Computed values

compound; symmetry; theory; result
bismuth scandium oxide (BiScO3); No. 161; r2SCAN meta-GGA; "Fröhlich α (electrons) 1.94; electron polaron binding energy 123 meV; conduction-band polaron mass 0.97 m_0; average LO phonon energy 62 meV"
Ba2SnO2Se2; No. 139; r2SCAN meta-GGA; "Fröhlich α (electrons) 1.08; electron polaron binding energy 41 meV; conduction-band polaron mass 0.25 m_0; hole Fröhlich parameter αh 2.12; binding energy of the hole polaron 79 meV; polaron-renormalized hole effective mass 1.3 m_0"
Bi(SO3)F; No. 11; r2SCAN meta-GGA; "Fröhlich α (electrons) 4.50; electron polaron binding energy 254 meV; hole Fröhlich parameter αh 6.69; average LO phonon energy 52 meV"
barium lutetium oxide (Ba4Lu6O13); No. 45; r2SCAN meta-GGA; "Fröhlich α (electrons) 2.34; electron polaron binding energy 126 meV; conduction-band polaron mass 0.79 m_0; hole Fröhlich parameter αh 4.05; binding energy of the hole polaron 227 meV; average LO phonon energy 52 meV"
PtSi3As2; No. 1; r2SCAN meta-GGA; "Fröhlich α (electrons) 0.051; electron polaron binding energy 1.9 meV; conduction-band polaron mass 0.23 m_0; hole Fröhlich parameter αh 0.056; binding energy of the hole polaron 2.1 meV; polaron-renormalized hole effective mass 0.30 m_0"
Sr2SiTe2S2; P21/m; r²SCAN+rVV10 and r²SCAN; "Fröhlich α (electrons) 1.76; electron polaron binding energy 36 meV; conduction-band polaron mass 0.57 m_0; hole Fröhlich parameter αh 1.78; binding energy of the hole polaron 38 meV; polaron-renormalized hole effective mass 0.74 m_0"
Mg2ZrSnO6; R3; r2SCAN meta-GGA; "Fröhlich α (electrons) 1.79; electron polaron binding energy 147 meV; conduction-band polaron mass 0.72 m_0; average LO phonon energy 80 meV"
Pb2OClF; Cmme; r2SCAN meta-GGA; "Fröhlich α (electrons) 2.37; electron polaron binding energy 81 meV; conduction-band polaron mass 0.60 m_0; average LO phonon energy 33 meV"
Cd2Ge2AsP3; No. 5; r2SCAN meta-GGA; "Fröhlich α (electrons) 0.086; electron polaron binding energy 3.0 meV; conduction-band polaron mass 0.082 m_0; hole Fröhlich parameter αh 0.149; binding energy of the hole polaron 5.2 meV; average LO phonon energy 35 meV"
Sc3IrO6; R-3; r2SCAN meta-GGA; "Fröhlich α (electrons) 3.43; electron polaron binding energy 259 meV; hole Fröhlich parameter αh 3.17; binding energy of the hole polaron 238 meV; average LO phonon energy 72 meV"
olivine-type NaYGeO4; -; r2SCAN meta-GGA; "Fröhlich α (electrons) 2.05; electron polaron binding energy 138 meV; conduction-band polaron mass 0.68 m_0; hole Fröhlich parameter αh 6.25; average LO phonon energy 65 meV"
Sr6P3N; No. 148; r²SCAN+rVV10 and r²SCAN; "Fröhlich α (electrons) 0.873; electron polaron binding energy 31 meV; conduction-band polaron mass 0.30 m_0; hole Fröhlich parameter αh 2.99; binding energy of the hole polaron 109 meV; polaron-renormalized hole effective mass 5.6 m_0"